compound  space group  case  functional  result
SrMg(CO₃)₂  R3̄  300 K  DFT (r2SCAN)  lattice contribution to the thermal conductivity along a within one grain of size 100 nm 2.7 W/m-K; b-axis κph within one 100 nm crystallite 2.7 W/m-K; c-axis lattice thermal conductivity of a single 100 nm grain 1.8 W/m-K
C4H8Cl2CoO2  C2/c  at 300 K  r2SCAN+rVV10  lattice contribution to the thermal conductivity along a within one grain of size 100 nm 0.57 W/m-K; b-axis κph within one 100 nm crystallite 0.84 W/m-K; c-axis lattice thermal conductivity of a single 100 nm grain 0.91 W/m-K
AgBS₂  R3c  300 K  DFT (r2SCAN)  c-axis lattice thermal conductivity of a single 100 nm grain 0.39 W/m-K
Sr₂GaNbO₆  I4/m  300 K  DFT (r2SCAN)  lattice contribution to the thermal conductivity along a within one grain of size 100 nm 3.0 W/m-K; b-axis κph within one 100 nm crystallite 3.0 W/m-K; c-axis lattice thermal conductivity of a single 100 nm grain 3.6 W/m-K
CuMgP₄O₁₂  C2/c  300 K  DFT (r2SCAN)  lattice contribution to the thermal conductivity along a within one grain of size 100 nm 1.9 W/m-K; b-axis κph within one 100 nm crystallite 2.0 W/m-K; c-axis lattice thermal conductivity of a single 100 nm grain 2.0 W/m-K
FeS₂O₆ (ferrous dithionate)  P1̄  300 K  r2SCAN+U  lattice contribution to the thermal conductivity along a within one grain of size 100 nm 2.6 W/m-K; b-axis κph within one 100 nm crystallite 1.7 W/m-K; c-axis lattice thermal conductivity of a single 100 nm grain 1.7 W/m-K
GdWO4Br  P-1  at 300 K  DFT (r2SCAN)  lattice contribution to the thermal conductivity along a within one grain of size 100 nm 0.92 W/m-K; b-axis κph within one 100 nm crystallite 0.89 W/m-K; c-axis lattice thermal conductivity of a single 100 nm grain 0.84 W/m-K
La3AuO6  P2/m  at 300 K  DFT (r2SCAN)  lattice contribution to the thermal conductivity along a within one grain of size 100 nm 2.5 W/m-K; b-axis κph within one 100 nm crystallite 2.9 W/m-K; c-axis lattice thermal conductivity of a single 100 nm grain 1.7 W/m-K
gillespite II (BaFeSi₄O₁₀)  -  300 K  r2SCAN+U  lattice contribution to the thermal conductivity along a within one grain of size 100 nm 1.8 W/m-K
SrO₃  Aea2  300 K  DFT (r2SCAN)  lattice contribution to the thermal conductivity along a within one grain of size 100 nm 2.5 W/m-K; b-axis κph within one 100 nm crystallite 2.7 W/m-K
TlCu2O2  Imma  at 300 K  DFT (r2SCAN)  lattice contribution to the thermal conductivity along a within one grain of size 100 nm 4.0 W/m-K; b-axis κph within one 100 nm crystallite 1.6 W/m-K; c-axis lattice thermal conductivity of a single 100 nm grain 1.9 W/m-K
NZP-type calcium titanium phosphate  -  300 K  DFT (r2SCAN)  c-axis lattice thermal conductivity of a single 100 nm grain 1.6 W/m-K